DFT results

TiSi (Pnma), vacancy-mediated vanadium diffusion, Ti-site substitution plus Ti vacancy, b < c < a cell convention, element-rich limits at the elemental phases or spontaneous vacancy onset, ignoring other compounds by r²SCAN (remark: this method missed its lab check; diffusion in real samples may be far faster) → diffusion activation energy at the equilibrium vacancy concentration under Ti-rich conditions 6.59 eV, diffusion activation energy at the equilibrium vacancy concentration under Si-rich conditions 4.98 eV
amorphous InGaZnO4 with 6.9 OH per nm², band of the rock of CH3 bonded to Al (2 modes per cell) at the reacting site after the step O-H* + O-AlMe2* → (O)2AlMe* + CH4 (earlier: AlMe3 monomer binds at O-H and loses Me as CH4), 1.2 nm² cell by GGA-PBEsol (remark: such values missed their lab check in r2SCAN+rVV10; one small patch, and a learned potential made the glass; another conformer than in r2SCAN+rVV10; the product may have lower forms) → harmonic vibrational frequency (intensity-weighted average) 666 cm^-1
(Zn, Ge)-codoped w-GaN with Zn on 12.5% and Ge on 12.5% of cation sites, σ = 0, Ga₃₆Zn₆Ge₆N₄₈ SQS (one configuration), homogeneous P reversal, wurtzite → h-BN-like → inverted wurtzite by DFT-LDA (remark: the same calculation in r2SCAN+rVV10 missed its lab check; real films switch at far lower fields) → intrinsic coercive field for forward switching, from the steepest slope of the energy path 39.4 MV/cm, ideal coercive field from the steepest point of the switching energy profile, backward 39.2 MV/cm
WC (P-6m2), WC-type structure, under hydrostatic tension by r²SCAN (remark: not checked against measurements; approximate; only a few wavevectors were tested) → Cauchy stress at the first lattice instability (soft-phonon type) 63.1 GPa, average nominal linear strain at the onset of instability 10.8 %